Within HSE06, the Al_Si defect near the polar-face SiO₂/4H-SiC interface (0.6 Å into 4H-SiC from interface 1, the Si face (0001) against SiO₂, site bonded to 3 C + 1 O) (remark: one site in one model; shallow levels aren't counted) is found to have a trap charge state in equilibrium with EF at Ev of 4H-SiC of 0.00 e and a stable charge state for EF at the 4H-SiC conduction band minimum of -1 e.